Simulation summary

Crystal  Symmetry  System  Method  Remark  Result
aluminum indium sulfide (Al3In9S14)  Pm, #6  -  HSE06  -  theoretical band gap 0.00 eV
GeSb2SeTe3  R3m  -  rev-vdW-DF2  -  lattice constant a 4.215 angstrom; unit cell dimension c 40.50 angstrom; ρ 6.218 g/cm3; average nearest-neighbor distance 2.944 angstrom; average interlayer distance d 13.50 angstrom
rhombohedral Ni3S2  -  chlorine atom occupying a sulfur lattice site (Cl_S), under -3% of biaxial strain in the (0001) plane, 7.14% Cl  PBE  -  DOS within ~0.4 eV of EF 0.533 states/eV per atom
(110)-oriented zinc-blende CdO surface  -  10.8 Å film  RPBE  -  IP 5.55 eV
MgCu2-type Al2Ca  -  germanium atom occupying an aluminum lattice site (Ge_Al), 1 in 16  LAK  -  DOS within ~0.4 eV of EF 0.435 states/eV per atom
MgGeO3  C2/m  neutral Ge-on-Mg antisite, 30-atom cell, from the pure elements  r2SCAN  doubtful: it includes the strain energy of another functional's geometry  formation enthalpy 5.53 eV
(001)-oriented intermetallic MoRuNi surface  C2/m, #12  12.0 Å film  PET-OMat-S (machine-learned potential)  -  surface energy γ 2.95 J m-2
YSc4N5  C2/m  (110) surface, 9.1 Å film  PBEsol  -  average nearest-neighbor distance 2.091 angstrom; height difference between the highest and lowest nuclei in the film 8.154 angstrom; shortest interatomic distance 1.918 angstrom